Compound	Space group	Functional	Magnetization M [μB/atom]
Rb2AgNp3S8	P1	r²SCAN+rVV10	0.57
Cs4MnF6	R-3c	r²SCAN+U	0.45
cesium copper tribromide	C2221	r²SCAN+rVV10	0.00
Rb3PaPu3S8	R-3m	r²SCAN+rVV10	1.07
Ni2Cu3	R-3m	r2SCAN	0.00
RuRh4Pd	P4/mmm	r2SCAN	0.13
LaCoNiGe2	I-4m2	r2SCAN	0.33
Sc5Mg2	I4/mmm	r2SCAN	0.25
YNi4Pt	F-43m	r2SCAN	0.33
Sc8NiSn2	C2/m	r2SCAN	0.17
Co3Rh2Pt2	C2/m	r2SCAN	1.19
Fr2PuO3	Cmc21	r²SCAN+U	0.00
LaMnRu	Imma	r2SCAN	0.00
Ti3NbIn2	Cmmm	r2SCAN	0.00
La5CoRh	P21/m	r2SCAN	0.05
KLiUSe3	Cmcm	r²SCAN+rVV10	0.33
CeNiF6	Fm-3m	r²SCAN+U	0.25
Cs2VF6	Immm	r²SCAN+U	0.11
Ti3Nb2Pd	P4/mmm	r2SCAN	0.00
MnPtZn4	Cmmm	r2SCAN	0.00
HfFePt2	P4/mmm	r2SCAN	0.53
Sc3Co2Pt	P4/mmm	r2SCAN	0.15
Y8IrPd2	C2/m	r2SCAN	0.04
Ti9C4O2	P-3c1	r2SCAN	0.05